HSE06 + spin-orbit coupling gives positive charge carriers (holes) in BaSe2S in #113 a maximum PF/τ at 300 K of 23 ×10¹⁰ W/(m K² s), a maximum PF/τ at 600 K of 49 ×10¹⁰ W/(m K² s) and a maximum PF/τ at 900 K of 61 ×10¹⁰ W/(m K² s). HSE06 + spin-orbit coupling gives positive charge carriers (holes) in Ti3Ba4O10 in #42 a maximum PF/τ at 300 K of 18 ×10¹⁰ W/(m K² s), a maximum PF/τ at 600 K of 28 ×10¹⁰ W/(m K² s) and a maximum PF/τ at 900 K of 36 ×10¹⁰ W/(m K² s). r2SCAN + spin-orbit coupling gives conduction-band electrons in GaAgTeSe in #9 (remark: The undoped crystal's own electrons and holes change the coefficient by 10 μV/K or more up to 10¹⁸ per cm³ at 900 K, and the second set's often at heavier doping and lower temperature too. Those values hang on the gap, and on giving electrons and holes the same relaxation time. r2SCAN usually makes a gap too narrow. HSE06 gives these bands a gap of 1.20 eV) a maximum PF/τ at 900 K with a Seebeck coefficient of at least 100 μV/K in magnitude of 5.6 ×10¹⁰ W/(m K² s). r2SCAN + spin-orbit coupling gives electrons in Bi2GeSe4 in R3m (remark: The undoped crystal's own electrons and holes change the coefficient by 10 μV/K or more up to 10¹⁹ per cm³ at 300 K, up to 10²⁰ at 600 K and up to 10²⁰ at 900 K, and the second set's often at heavier doping and lower temperature too. Those values, of which some even have their sign reversed, hang on the overlap, and on giving electrons and holes the same relaxation time. r2SCAN can close a real gap. HSE06 gives these bands a gap of 0.03 eV) a maximum PF/τ at 300 K of 9.5 ×10¹⁰ W/(m K² s), a maximum PF/τ at 600 K of 24 ×10¹⁰ W/(m K² s) and a maximum PF/τ at 900 K of 36 ×10¹⁰ W/(m K² s). HSE06 + spin-orbit coupling predicts that positive charge carriers (holes) in marcasite-type RuTe2 in #58 has a maximum PF/τ at 300 K of 4.8 ×10¹⁰ W/(m K² s), a maximum PF/τ at 600 K of 13 ×10¹⁰ W/(m K² s) and a maximum PF/τ at 900 K of 23 ×10¹⁰ W/(m K² s). HSE06 + spin-orbit coupling gives positive charge carriers (holes) in HgK2O2 in #139 a maximum PF/τ at 300 K of 8.4 ×10¹⁰ W/(m K² s), a maximum PF/τ at 600 K of 18 ×10¹⁰ W/(m K² s) and a maximum PF/τ at 900 K of 21 ×10¹⁰ W/(m K² s). HSE06 + spin-orbit coupling predicts that conduction-band electrons in ZnSrO2 in #62 has a maximum PF/τ at 300 K of 2.4 ×10¹⁰ W/(m K² s), a maximum PF/τ at 600 K of 6.7 ×10¹⁰ W/(m K² s) and a maximum PF/τ at 900 K of 12 ×10¹⁰ W/(m K² s). HSE06 gives electrons in Sm4N2S3 in C2/m a maximum PF/τ at 300 K of 9.8 ×10¹⁰ W/(m K² s), a maximum PF/τ at 600 K of 19 ×10¹⁰ W/(m K² s) and a maximum PF/τ at 900 K of 26 ×10¹⁰ W/(m K² s).